Calculated properties

Calculations on LaNiPbH₂ (P6₃/mmc, #194) with DFT-r2SCAN yield an enthalpy of formation of -0.5 eV/atom.
Calculations on lithium scandium oxide (I4₁/amd, #141) with r2SCAN+rVV10 yield an enthalpy of formation of -3.3 eV/atom.
Calculations on PMW (Fm-3m, #225) with a calculation of effective masses (r2SCAN on HSE06's structure, without spin-orbit coupling) yield an average effective mass of holes of 0.53 mₑ, a m*_DOS,e of 2.63 mₑ, an electron effective mass in the lightest direction of 1.23 mₑ, an effective electron mass m_n* in the direction of largest mass of 1.23 mₑ, a splitting between the lowest and next conduction bands at the conduction band minimum of 0.00 eV and a DOS effective mass m_d* for holes of 1.21 mₑ.
With r2SCAN+rVV10, we obtain for Ag₃IBr₃Cl (C2/m, #12) a calculated smallest direct band-gap energy E_g,dir of 1.82 eV.
Calculations on A15 Mo₃Ga with isotropic Eliashberg theory in PBEsol yield an isotropic Eliashberg T_c of 0.5 K. Measurements on Mo3Ga (Pm-3n) find a superconducting temperature of 0.76 K (A15).
With DFT-r2SCAN, we obtain for SrCu₄P₃ (P4/mmm, #123) an enthalpy of formation of -0.5 eV/atom.
Calculations on RbAu(IO₃)₄ (P1, #1) with DFT-r2SCAN yield a mass density of 5.28 g/cc, an energy relative to competing phases of -6 meV atom⁻¹ and a cohesion energy of 2.86 eV/atom.
With DFT-HSE06, we obtain for disodium hexatitanate (C2/m, #12) a total magnetic moment per atom of 0.0 μB per atom.
With r2SCAN+rVV10, we obtain for Sc₂SiCl₂ (P-3m1, #164) a mass density of 2.84 g/cc, an energy relative to competing phases of 30 meV atom⁻¹, a cohesion energy of 4.89 eV/atom and a density of states at the Fermi energy of 0.25 per eV per atom.
With DFT-r2SCAN, we obtain for RbGeBrCl2 (Pna21) a cell volume per atom of 32 Å³/atom.
Calculations on strontium pyroniobate (Ima2, #46) with DFT-r2SCAN yield a mass density of 5.14 g/cc, an energy relative to competing phases of 35 meV atom⁻¹ and a cohesion energy of 6.47 eV/atom. When Sr2Nb2O7 (Cmc21) is measured, the density is 5.206 g/cm³ (from XRD lattice parameters).
Calculations on TaNbNF₇ (Ima2, #46) with r2SCAN+D4 yield a total magnetic moment per atom of 0.0 μB per atom.